First-principles data

Crystal	System	Functional	Remark	Infrared intensity gained (per cell, as that of one line of the same height) [km/mol]
α-cristobalite SiO₂(101) with a single-silanol density of 4.9 nm⁻²	gain peak (mostly the rock of CH3 bonded to O) in the infrared difference spectrum (after less before, reacting groups only, field normal to the surface, 20 cm-1 line width) of the step O-H* + Si(nPr)(OMe)3 → O-Si(nPr)(OMe)2* + MeOH, cell area 1.6 nm²	r2SCAN+rVV10	not checked against measurements; the product may have lower forms	2.5